DFT results

HSE predicts that interstitial H near the interface of Al2O3 on As-terminated In0.5Ga0.5As(001) (9.2 Å into the In0.5Ga0.5As from interface 1, the upper As-terminated (001) face of In0.5Ga0.5As against Al2O3, bonded to 1 As + 1 In at charge +1, bonded to 1 Ga at charge -1) (remark: one site in one model) has an integrated spin density in charge state 0 of 1 μ_B, a shortest bond length of the H atom, to As, charge state 0 of 1.7 Å, an IAO charge of the H atom, charge state 0 of -0.07 e and a maximum Hirshfeld spin moment on a single atom (As), charge state 0 of 0.30 μ_B. B2GP-PLYP-D3(BJ)//ωB97X-D3(BJ) predicts that the gas-phase dissociative electron attachment e⁻ + AsMe → As + CH3⁻ (remark: not checked against measurements) has a thermochemical threshold at 0 K of 2.36 eV. HSE06 ΔSCF on r2SCAN geometries predicts that F on O's site next to interstitial F in monoclinic HfO2 (P21/c) (charge 0, on the O site with 3 Hf at 2.04 to 2.14 Å, atom: Hf with 6 O at 2.04 to 2.29 Å and 2 F at 2.27 to 2.47 Å, 2.3 Å from the defect) (remark: such values missed their lab check, which had only other elements; the frozen core may make Hf's shifts 10 to 20% too large) has a binding-energy shift of the Hf 4f photoemission peak from its position in the defect-free material of 0.61 eV. r²SCAN gives an O atom (bonded to 1 In, 1 Ga and 1 Zn; to 2 In, 1 Ga and 1 Zn without the defect; 2.51 Å from the defect) at an O vacancy holding one H (charge -1; as H on metal; the missing O was bonded to 2 In and 2 Ga; nearest metals Ga at 1.8 Å, Ga at 2.3 Å, In at 2.5 Å, Zn at 3.4 Å and In at 3.5 Å) in a-InGaZnO4 obtained at a quenching rate of 270 K ps⁻¹ (remark: such values missed their lab check; a learned potential made the glass; the structure isn't a minimum in HSE06; it may ionize in a larger cell; metals trap two of the electrons, and in HSE06 such forms are almost never as stable as charge +1; includes a lasting rearrangement of the glass) a ¹⁷O NMR quadrupolar coupling parameter C_Q of 5.84 MHz and a quadrupolar asymmetry parameter ηQ of 0.71. detailed balance with unit sticking on rev-vdW-DF2 predicts that RuH2(PF3)4_ads on ruthenium (0001) (remark: this method missed its lab check on binding energies; an adsorbed state has a lower form, perhaps behind a barrier; some starts fell apart, so it may be short-lived) has a desorption rate constant at 200 °C, log10(k/s⁻¹) of 11.6, a desorption rate constant at 300 °C, log10(k/s⁻¹) of 12.7 and a desorption rate constant at 400 °C, log10(k/s⁻¹) of 13.4. BEEF-vdW on rev-vdW-DF2 geometries gives an ordered monolayer of the phosphonic acid C18H39O3P (R-PO(OH)2 → RPO3* + H2, R = octadecyl) on pristine (100) face of TiN (3.2 molecules per nm², 2 per cell) (remark: this kind of calculation missed its lab check; such changes were mostly too negative) a work function shift ΔΦ on coating of 0.88 eV. HISS gives an Ir interstitial defect (Ir_i) in diamond cubic Si (Fd-3m) (net spin 1 μB at charge 0 and 0 μB at charge -1) (remark: such values missed their lab check) a free-to-bound emission linewidth at 0 K (electron capture in charge state 0) of 0.10 eV and an emission FWHM at 0 K for hole capture in charge state -1 of 0.11 eV. rev-vdW-DF2 predicts that the reaction 2 WOF4(g) + 3 SiCl4(g) + 6 H2(g) → W(s) + WO2F2(g) + 3 SiF2(g) + 12 HCl(g) (remark: this method missed its lab check, putting depositions too far uphill) has a reaction energy (electronic) of 9.58 eV, a free energy change of the reaction at 200 °C, 1 bar of each gas of 5.24 eV, a free energy change of the reaction at 300 °C, 1 bar of each gas of 4.36 eV and a free energy change of the reaction at 400 °C, 1 bar of each gas of 3.50 eV. HSE06-D3//r2SCAN+rVV10 predicts that CF3COOH adsorbed on bare monoclinic WO3(001) (coverage 0.92 per nm², intact) (remark: not checked against measurements) has an adsorbate binding energy Eb (more negative = stronger binding) of -1.02 eV. optB88-vdW//rev-vdW-DF2 gives the reaction AlF* → Al* + F* on Al/Ni-terminated NiAl(110) (remark: the same calculation in rev-vdW-DF2 missed its lab check) a forward activation barrier from the adsorbed reactant of 1.24 eV and a transition-state energy relative to the gas-phase reactant of -0.85 eV. ωB97M-V//ωB97X-D3(BJ) gives the gas-phase dissociative ionization e⁻ + NMe2Pr → (CH3)2NCH2CH2⁺ (rearranged) + CH3 + 2 e⁻ (parent molecule: N,N-dimethylpropylamine) a thermochemical threshold at 0 K of 8.44 eV. r²SCAN predicts that BAs (F-43m) (in shear on (111) along [-1-12], other stresses relaxed) has a small-strain shear modulus of 123 GPa. RPBE//rev-vdW-DF2 predicts that the TiBr4 adsorbate on the Si termination of TiSi2(111) (C54 structure) with an existing chlorine adlayer of 10.3 atoms nm⁻² (1.36 nm² cell) (remark: the same calculation in rev-vdW-DF2 missed its lab check on clean surfaces; the surface itself rearranges; the layer rearranges into a lower form than its reference; it may split as it lands; an adsorbed state may be short-lived; the layer has a lower arrangement that the search missed; may include a further rebuilding of the surface; it binds differently on the clean surface) has a ΔE_ads relative to the clean surface (positive = weaker adsorption) of -0.32 eV. LAK with a full core hole on r2SCAN geometries predicts that an O atom (neighbours Ga at 1.83 Å (which has 4 O), Zn at 1.92 Å (4 O), Zn at 1.92 Å (4 O); 3.5 Å from the defect) at an O vacancy (charge 0; the missing O was bonded to 2 In and 1 Ga; nearest metals Ga at 1.6 Å, In at 1.7 Å, In at 2.2 Å, Zn at 2.7 Å and Ga at 2.7 Å) in amorphous In-Ga-Zn oxide (In:Ga:Zn = 1:3:2) (1 eV broadening, energy scale calibrated to ZnO's measured peak) (remark: such values missed their lab check; a learned potential made the glass) has a rising-edge energy at 0.25 Mb in the O K-edge absorption spectrum of 532.24 eV, an O K-edge XAS intensity-weighted average energy (IWAE, 528–548 eV) of 538.69 eV, a location of the 1st of 4 maxima in the O K-edge absorption cross-section of 534.6 eV, an absorption peak position E_peak at the O K edge (peak 2 of 4) of 536.4 eV, an energy of the 3rd of 4 peaks in the O K-edge XAS spectrum of 541.9 eV and a position of the 4th of 4 absorption peaks at the O K edge of 545.1 eV. HSE06-D3(BJ)//r2SCAN+rVV10 gives a neutral C atom on Si's site in clean Si(001)-2×1, strained by −1.5% in its plane (2.29 nm² cell) (remark: its k-points omit Γ, so the gap may be too wide) a computed gap of the thin slab with its surface states (with C in the sixth atomic layer) of 1.02 eV, a highest occupied level of the slab (with C in the sixth atomic layer, relative to vacuum) of -5.49 eV, a lowest unoccupied level of the slab (with C in the sixth atomic layer, relative to vacuum) of -4.46 eV, a computed gap of the thin slab with its surface states (with C in the ninth atomic layer) of 1.03 eV, a highest occupied level of the slab (with C in the ninth atomic layer, relative to vacuum) of -5.49 eV and a lowest unoccupied level of the slab (with C in the ninth atomic layer, relative to vacuum) of -4.46 eV. r2SCAN+rVV10//rev-vdW-DF2 gives the reaction dmbd* → CH3C(CH)C(CH2)CH3* + H* on Ru/Si-terminated CsCl-type RuSi(110) (dmbd: 2,3-dimethylbutadiene) (remark: not checked against measurements) a reaction energy with each species adsorbed separately of 0.42 eV.